DFT results

| compound | space group | functional | electronic density of states near the Fermi level (within about 0.2 eV) [states/eV per atom] | spin polarization near the Fermi level [%] | largest local magnetic moment (spin contribution) [Bohr magnetons] |
|---|---|---|---|---|---|
| Co3GaGe2 | P6/mmm | MS-B86bl | 0.644 | -62.19 | 0.328 |